Simulation summary

Formula; Symmetry; Functional; Mean atomic volume [Å^3/atom]
Ni2 Sb1 Zr1; P63/mmc, no. 194; DFT-LDA; 15.2
As4 Ge3; P63/m, no. 176; GGA-PBEsol; 26.3